Calculated properties

Formula & System & Method & Remark & Result \\
\hline
W(110) (clean surface) & trichloro(cyclopentadienyl)hafnium adsorbed on a full inhibitor layer of butanethiol (bound by BuSH → C4H9S* + ½ H2; 6.1 per nm²), 1.48 nm² cell & r²SCAN+rVV10 & not checked against measurements & molecular adsorption energy (negative if bound) -0.32 eV \\
clean TiN(100) surface & reaction Ru(cymene)(chd) → Ru(cymene)* + chd* (Ru(cymene)(chd) = (1,3-cyclohexadiene)(p-cymene)ruthenium) at a full inhibitor layer of acetylacetone (enol) (bound by Hacac → C5H7O2* + ½ H2; 3.4 per nm²), less one molecule per cell,, 1.78 nm² cell & optB88-vdW//r²SCAN+rVV10 & not checked against measurements; from a constrained structure, not a true saddle; its electronic state is in doubt & activation barrier (from the adsorbed state) 4.99 eV \\
OH-terminated amorphous SiO2 (4.1 OH nm⁻²) & reaction Mo(MeCp)(CO)2(NO) → Mo(MeCp)(CO)(NO)* + CO (Mo(MeCp)(CO)2(NO) = dicarbonyl(methylcyclopentadienyl)(nitrosyl)molybdenum) at a full inhibitor layer of acetic acid (bound by AcOH + OH* → C2H3O2* + H2O; 3.4 per nm²), less one molecule per cell,, 1.45 nm² cell & rev-vdW-DF2//r²SCAN+rVV10 & not checked against measurements; one patch of a glass that a learned potential made; the slab has a lower form & reaction energy (from the separated reactants to the adsorbed products) 1.15 eV; reaction energy (from the separated reactants to the separated products) 1.25 eV \\
bare Cu(111) & reaction HfCl4 → HfCl3* + Cl* at a full inhibitor layer of CF3C2H4SH (bound by CF3C2H4SH → C3H4SF3* + ½ H2; 6.1 per nm²), less one molecule per cell,, 1.48 nm² cell, gas at 10 Pa & transition-state theory on r²SCAN+rVV10 & not checked against measurements; the inhibitors move aside, over an unknown barrier; the reference layer relaxed to a lower form; the top may be a constrained point on the way into the layer; with estimated vibrations & log10 of the prefactor of the reaction from the adsorbed state in s⁻¹ (250 °C) 12.7; log10 of the rate constant of the reaction from the adsorbed state in s⁻¹ (250 °C) -0.8 \\